Calculated properties

Calculations on Mg₄ZnO₅ (magnesium zinc oxide) in I4/mmm ((001) plane strained biaxially by +2.4%, remaining dimensions unchanged) with r2SCAN meta-GGA yield a computed bandgap of 3.33 eV.